Calculated properties

crystal, case, theory, remark, result
H2O2 on clean NiAl(110), "coverage 1.08 per nm², intact", r²SCAN+rVV10, "at best metastable, as a reacted form is lower in r2SCAN+rVV10", closest bonding distance of adsorbate O to surface Al 2.02 Å; largest Δd(O-O) on adsorption 0.026 Å; maximum adsorption-induced O–H bond length change 0.022 Å
CF2C(O)CHC(CF3)O* on Al-terminated θ-CuAl2(001), -, rev-vdW-DF2, -, "shortest interfacial O–Al bond, adsorbate O to surface Al 1.85 Å; shortest interfacial C–Al bond, adsorbate C to surface Al 2.10 Å; longest oxygen-carbon bond length in the adsorbate 1.51 Å; max. C-C bond length (adsorbate) 1.51 Å; longest carbon-fluorine bond length in the adsorbate 1.39 Å"